{"compound": "Ni-terminated δ-Ni₂Si(100) with Sc substituted for one Si atom 0.6 Å below the surface", "system": "indexed with b < a < c", "method": "BEEF-vdW on rescaled rev-vdW-DF2 geometries", "remark": "the same calculation in rev-vdW-DF2 missed its lab check on pure metals; the clean slab may be magnetic", "ΔE_sub (Sc from Sc(s), Si to Si(s)) [eV]": 0.61}
{"compound": "an extra N atom in amorphous Ti35Al15N50", "system": "in one cell, at the highest saddle of the easiest endless path, with nearby atoms Al 1.87, Ti 1.87, Ti 2.30, Ti 2.36 Å away", "method": "r²SCAN", "remark": "a learned potential made the glass; no mode is imaginary here, as the unstable one also moves the host", "lowest of the three N vibrational frequencies with host atoms fixed [cm^-1]": 126, "median of the three nitrogen vibration frequencies in the frozen-host approximation [cm^-1]": 458, "ν_max of the three N modes (host fixed) [cm^-1]": 719}
{"compound": "Ca substituting for W in free-standing monolayer 2H-WS₂", "method": "r²SCAN+rVV10", "remark": "not checked against measurements", "E_f (q = 0, fcc Ca and bcc W references) [eV]": 2.61}
{"compound": "4H-CSi", "space_group": "P6₃mc", "system": "Si on the C site paired with a missing C atom, lowest-energy configuration for each charge state", "method": "HSE06", "remark": "its two charges lie on unlike sites or axes; not checked against measurements", "(0/+) thermodynamic transition level above the valence band edge [eV]": 1.36, "shift per unit pressure of the (+1/0) defect level measured from the valence band edge, E_T − E_V [meV/GPa]": -4, "pressure derivative of the (+1/0) level depth below the conduction-band minimum [meV/GPa]": 6}
{"compound": "a-Si₃N₄ with 4.3 NH₂ sites/nm² and 4.3 NH sites/nm²", "system": "band of the symmetric N-H stretch of weakly hydrogen-bonded NH2 bonded to Si (one mode per cell) at the reacting site before the step N-H* + HfCl4 → N-HfCl3* + HCl, simulation cell of 1.2 nm²", "method": "r²SCAN+rVV10", "remark": "such values missed their lab check in r2SCAN+rVV10; one small patch, and a learned potential made the glass", "harmonic frequency ω [cm^-1]": 3442, "ν̃_harm with H replaced by ²H [cm^-1]": 2490}
{"compound": "low-density SiO₂ glass", "system": "reaction Si-O + NH3 → Si-NH2 + H-O of one molecule with one Si-O bond, for one representative 1.63 Å Si–O bond, attacked Si coordinated by 4 O, leaving O by 2 Si, Si–O–Si angle 127°", "method": "r²SCAN on r²SCAN+rVV10 geometries", "remark": "barely checked against measurements; the glass is a bond-switching model; probably about 0.2 eV too low, to judge by coupled cluster on molecules", "transition state energy E_TS (referenced to the free gas and pristine glass) [eV]": 2.13}
{"compound": "layered hexagonal (held flat) GaN with Zn on 16.7% of the cation sites and Hf on 16.7% of the cation sites", "system": "clamped to the wurtzite phase's (0001) plane at 0% biaxial strain, one quasi-random Ga32Zn8Hf8N48 cell", "method": "r²SCAN", "remark": "not checked against measurements", "relative energy (wurtzite film = 0) [meV per formula unit]": 371.6}
{"compound": "α-Al₂O₃", "system": "Hf dopant on an Al site paired with a missing O atom, charge -1, spin 1, about C1 symmetry, nucleus: O with 4 Al at 1.86 to 1.98 Å, 3.23 Å from the atom with the most spin", "method": "DD-PBE0 on HSE06 geometries", "remark": "the ground state is unsure", "isotropic hyperfine parameter a for ¹⁷O [MHz]": -33.0, "electron–nuclear dipolar coupling constant T for ¹⁷O (A∥ = A_iso + 2T) [MHz]": -2.76, "C_Q(¹⁷O) [MHz]": 2.46, "Voronoi spin population of the atom [electrons]": 0.062}
{"compound": "ordered Hf₀.₅Zr₀.₅O₂", "space_group": "Pc", "system": "La dopant on a Hf site paired with a Ti dopant on a Hf site, ordered phase of the alloy, minimum-energy defect configuration at each q", "method": "DD-r²SCAN", "remark": "the pair may not be bound; the supercell may bias an open shell's anisotropy; not checked against measurements", "∂E^f/∂ε_biax, (001) plane, tensile ε > 0, q = -3, E_F = VBM [meV/%]": -271, "slope of defect formation energy vs. tensile strain, uniaxial stress along [100], charge -3, Fermi level at the valence band edge [meV/%]": -16}
{"compound": "single yttrium atom on the (111) face of rhodium", "method": "PBEsol", "closest Rh separation at the diffusion saddle point (lowest-barrier hop) [Å]": 2.51, "adatom height at the transition state of the easiest hop, relative to the clean surface's outermost atom [Å]": 2.08, "atoms-in-molecules (AIM) charge at the saddle point of the minimum-barrier hop [e]": 1.40, "magnitude of the adatom's Hirshfeld magnetic moment (spin only) at the easiest hop's transition state [μB]": 0.00}
{"compound": "CoCl₂* → CoCl* + Cl* on H-precovered, Si-terminated CoSi₂(111) (10.8 H/nm²)", "system": "A = 1.12 nm²", "method": "harmonic transition-state theory on r²SCAN+rVV10//rev-vdW-DF2", "remark": "the same calculation in rev-vdW-DF2 missed its lab check on clean surfaces' barriers", "log10 of the rate constant of the forward reaction in s⁻¹ at 200 °C": 2.1, "log10 of the rate constant of the forward reaction in s⁻¹ at 300 °C": 4.0, "log10 of the rate constant of the forward reaction in s⁻¹ at 400 °C": 5.3, "base-10 logarithm of the per-site reverse rate constant in s⁻¹ at 300 °C and unit coverages": 1.1, "log10 of the reactive sticking probability at 300 °C, assuming no blocking by the layer": 0.0}
{"compound": "wurtzite GaN", "space_group": "P63mc", "system": "Mn on Ga's site next to Si on Ga's site, charge 0, spin 5/2, about Cs symmetry", "method": "DD-PBE0 on HSE06 geometries", "combined contribution of all gallium atoms to the net spin magnetisation [electrons]": 0.11, "combined contribution of all manganese atoms to the net spin magnetisation [electrons]": 4.53, "combined contribution of all nitrogen atoms to the net spin magnetisation [electrons]": 0.34, "combined contribution of all silicon atoms to the net spin magnetisation [electrons]": 0.01}
{"compound": "oxygen interfacial diffusion at the coincidence-lattice interface of Mo(110) against Ru(0001)", "system": "surface cell ratio 15:16, misorientation 24.7°, Ru strain ε1 = 3%, ε2 = 0.9%", "method": "r²SCAN", "remark": "this method missed its lab check; an idealized interface", "Q along [1̄11] (formation + migration) [eV]": 0.84, "Q along [11̄2] (formation + migration) [eV]": 0.84}
{"compound": "supported Ag_4 cluster on bare InP(110)", "system": "best structure from the search, no reaction with the substrate", "method": "PBEsol", "remark": "the same calculation in r2SCAN+rVV10 missed its lab check; an atom lies within the surface; includes a change of depth between the clusters", "energy required to detach a single atom from the cluster onto the bare surface as an isolated adatom [eV]": 0.98, "E_frag (2 + 2 atoms, fragments adsorbed) [eV]": 0.28}
{"compound": "amorphous InGaZnO₄ bearing 6.9 OH groups per square nanometer", "system": "C atom (in C2H7OSn; bonded to 3 H and Sn; one of 2 alike) of the adsorbed product of the step O-SnMe3* + H2O → O-SnMe2(OH)* + CH4 (earlier: SnMe4 binds at O-H and loses Me as CH4), areal coverage of 0.86 per square nanometer", "method": "PBEsol ΔSCF on r²SCAN+rVV10 geometries", "remark": "its lab check passed, but had no case like this; one small patch, and a learned potential made the glass; the surface is metastable, as it has a lower form; the product may have lower forms", "E_B(C 1s) (adsorbate-free surface E_vac = 0, calibrated to one experimental line) [eV]": 289.39}
{"compound": "gaseous MoO2Cl2(thf)", "system": "name: dichlorodioxo(tetrahydrofuran)molybdenum", "method": "ωB97M-V without VV10//ωB97X-D3(BJ)", "remark": "not checked against measurements", "mean static electronic polarisability [Å^3]": 18.2}